Calculated properties

reaction Ru(tmm)(CO)3* → Ru(CO)3* + tmm* on Ru(0001) precovered with 7.5 H per nm², 1.59 nm² cell, tmm: trimethylenemethane by RPBE//rev-vdW-DF2 (remark: an adsorbed state may be short-lived; DFT didn't follow the whole path) -> activation barrier relative to the adsorbed reactant 0.59 eV
WAl$_{5}$ intermetallic [P6$_{3}$22, no. 182], (10$\bar{1}$2) surface plane, outer planes as cut: Al2/Al2/Al2/AlW at depths of 0.0/0.5/1.0/1.5 Å by RPBE//rev-vdW-DF2 (remark: not checked against measurements) -> work function φ 4.43 eV
copper arsenide (Cu$_{2}$As) [P4/nmm, no. 129] by HSE06 (remark: not checked against measurements) -> total Fermi surface area, summed over both spins 28.6 Å⁻², Fermi velocity averaged over the Fermi surface 10.1 ×10⁵ m/s, density of states at the Fermi level 0.256 states/(eV atom)
clean α-Al$_{2}$O$_{3}$(0001) surface, surface Al atom (bonded to 3 O, and to O of the adsorbate; 0.5 Å above the adsorbate-free surface's top heavy atom) beside reacted acetylacetone (enol) (split into C5H7O2 (on Al) and H (on O)), surface concentration Γ = 0.73 nm⁻² by r²SCAN+rVV10 (remark: other products may be lower) -> length of the shortest aluminum–oxygen bond 1.71 angstrom, longest Al–O bond 1.83 angstrom, d(Al–O_ads) 1.81 angstrom
sublimation 1/2 Ti2(C6H15NSi)2(NMe2)4(s) → TiC10H27N3Si(g) (C6H15NSi has SMILES CC[Si]([N-2])(CC)CC), 2 formula units per primitive cell of the P21/c molecular crystal by r²SCAN-D4//rev-vdW-DF2 (remark: the same calculation in rev-vdW-DF2 missed its lab check on differences between like compounds) -> ΔE$_{sub}$ (static, no vibrations) 295.4 kJ mol⁻¹, Δ$_{sub}$H at 298 K 292.0 kJ mol⁻¹
a-SiO$_{2}$ surface at a coverage of 4.1 Si-CH$_{3}$ nm⁻², etch step (*O)3Si(CH3) + H2O(g) → (*O)2Si(CH3)(OH) + *OH (H2O breaking the Si-O back bond), Si center with bond distances of 1.62, 1.64 and 1.67 Å to O and 1.85 Å to C before reaction, 1.62 Å bond cleaved, 1.45 nm² simulation cell by HSE06-D3(BJ)//r²SCAN+rVV10 (remark: r2SCAN+rVV10 missed its lab check on barriers; may include the release of crowding strain; one patch of a glass that a learned potential made; one site of one small amorphous model) -> activation energy E$_{a}$ with respect to the adsorbed reactant state 1.53 eV, transition-state energy relative to the separated reactants 1.19 eV, reverse barrier height 0.87 eV
amorphous In-Zn-O with In:Zn = 1:1, O atom (bonded to 3 In; to 3 In and 1 Zn without the defect; 3.07 Å from the defect) at an O vacancy holding two H (charge +2; as one H on metal and a hydroxyl; the missing O was bonded to 2 In and 1 Zn; nearest metals Zn at 1.9 Å, In at 2.0 Å, In at 2.3 Å, In at 3.2 Å and In at 3.4 Å) by LAK on r²SCAN geometries (remark: such values missed their lab check; a learned potential made the glass) -> ¹⁷O quadrupole coupling constant (C_Q) 4.88 MHz
clean TiN (100) facet, bis(ethylbenzene)molybdenum adsorbed on a full inhibitor layer of pyridine (bound by pyridine → C5H4N* + ½ H2; 4.5 per nm²), less one molecule per cell,, lateral cell area: 1.78 nm² by transition-state theory on optB88-vdW//r²SCAN+rVV10 (remark: not checked against measurements; a structure isn't fully relaxed; with estimated vibrations) -> base-10 logarithm of the rate constant for desorption of the intact molecule in s⁻¹ at 150 °C 9.2, base-10 logarithm of the rate constant for desorption of the intact molecule in s⁻¹ at 250 °C 11.0, base-10 logarithm of the rate constant for desorption of the intact molecule in s⁻¹ at 350 °C 12.1
clean (110)-oriented RuAl surface, C atom (bonded to 3 H and N; one of 6 alike) of intact adsorbed Ta(NMe2)5, surface concentration Γ = 1.00 nm⁻² by r²SCAN on r²SCAN+rVV10 geometries (remark: at best metastable, as a reacted form is lower) -> C Bader charge (ground state) 0.29 e, atoms-in-molecules (AIM) charge on C with the core vacancy present and its charge counted -0.79 e, number of electrons gained by the adsorbate on core-hole formation from Bader analysis, which overestimates the charge transfer 0.64, spread of the C 1s initial-state shifts across like atoms (highest minus lowest) 0.08 eV
SnO$_{2}$ (P42/mnm) with a substitutional germanium concentration of 1.7×10²¹ cm⁻³ (6.25% of the tin positions), periodically repeated neutral dopants, lattice constants fixed at the undoped r2SCAN values, no SOC by HSE06 on r²SCAN geometries (remark: not checked against measurements) -> rms electron–impurity matrix element times supercell volume at momentum transfer 0.82 Å⁻¹, 1.90 eV from the band edge 5 eV Å³
isolated neutral Mg–Kr atom pair, lowest-lying electronic state obtained by scalar-relativistic r²SCAN -> HOMO eigenvalue at an interatomic distance of 1.1 Å -3.44 eV, HOMO eigenvalue at an interatomic distance of 1.2 Å -3.55 eV, HOMO eigenvalue at an interatomic distance of 1.3 Å -3.59 eV, HOMO eigenvalue at an interatomic distance of 1.4 Å -3.60 eV, HOMO eigenvalue at an interatomic distance of 1.5 Å -3.59 eV, HOMO eigenvalue at an interatomic distance of 1.6 Å -3.58 eV
Mn-doped antipolar orthorhombic Pbca Hf$_{0.5}$Zr$_{0.5}$O$_{2}$ with 9.38% Mn on the cation sites and 4.69% charge-compensating O vacancies on the O sites, zero pressure, one Zr$_{15}$Hf$_{14}$Mn$_{3}$O$_{61}$ SQS by PBEsol (remark: not checked against measurements) -> calculated energy band gap (counting any defect levels) 1.21 eV
Pca2_1 HfO$_{2}$ (001) slab in vacuum (6 cation layers), polar c axis, 1×2 supercell, 1 F⁻ adsorbed on the positive surface and as many O replaced by F on the negative surface per 52 Å² cell by one-shot HSE06 on r²SCAN+rVV10 orbitals and geometries (remark: this method missed its lab check; the k-mesh can miss a band edge) -> ionisation energy I from bulk E$_{v}$ at the surface with positive bound charge 9.05 eV, ionization energy (IE) from the bulk VBM at the face with negative polarization charge 9.30 eV
(111)-oriented germanium in which every top surface atom carries one H atom, etch step (*Ge)3GeH + H2O(g) + H2O(g) → (*Ge)2GeH(OH) + *GeH + H2O(g) (H2O breaking the Ge-Ge back bond, with a second H2O as the proton's relay), periodic slab with a lateral area of 1.25 nm² by RPBE//r²SCAN+rVV10 (remark: r2SCAN+rVV10 missed its lab check on barriers) -> activation energy E$_{a}$ with respect to the adsorbed reactant state 2.88 eV, transition-state energy relative to the separated reactants 2.91 eV, reverse activation energy relative to the adsorbed products 1.57 eV, overall energy barrier (largest increase from any state to a subsequent one, including desorption) 2.91 eV
aqueous Ge(SiH$_{3}$)(OH)$_{2}$-SiH$_{3}$ + F⁻ reaction (Ge–Si cleavage, SiGe cluster model), no further explicit waters, etchant at 1 mol/L, associative path by r²SCAN-D4/SMD//B3LYP-D4 (remark: this method missed its lab check; the change with temperature is unreliable; with so few waters the separated reactants lie too high, so the etchant seems too reactive; ωB97M-V's barriers for Ge and SiGe are far above those from measured etch rates) -> log10 of the Eyring rate constant per bond (s⁻¹) at 80 °C and 1 M etchant 1.8
titanium silicocarbide (Ti$_{3}$SiC$_{2}$) [P6$_{3}$/mmc, no. 194], Al atom occupying a C lattice site by RPBE on r²SCAN geometries (remark: not checked against measurements) -> Al impurity formation energy, referenced to bulk Al and diamond 5.38 eV